r²SCAN+rVV10 run on a 5-layer stack of BN in Ab Ba Ac Ba Ab stacking, sites lettered from the bottom, anions in capitals (remark: not checked against measurements) finished: avg. ESP at layer 5 atoms minus avg. ESP at layer 4 atoms (bottom-up numbering) = -27.0 mV, upward e⁻ transfer (layer 4 → layer 5) = 0.15 ×10¹² cm⁻²